Calculated properties

Calculations on a substitutional lithium impurity at the indium site in monoclinic In2Ge2O7 (substituted fraction x = 1/6) with DFT (PBEsol) yield a substitution energy of 3.9 eV.
With DFT (PBEsol), we obtain for the (001) facet of Ca5Pt2 in C2/c, #15 (thickness t = 3.7 Å) a specific surface energy of 0.7 J/m².